With r2SCAN, we obtain for monoclinic ordered Hf0.5Zr0.5SnS4 (No. 12) a me* of 0.25 m0.